DFT results

Q: What does r²SCAN give for CaMg4Ga2 (Cmmm)?
A: The mean Bader basin volume (Ca) is 16.0 Å³, the mean Bader basin volume (Mg) is 14.3 Å³ and the mean Bader basin volume (Ga) is 42.8 Å³.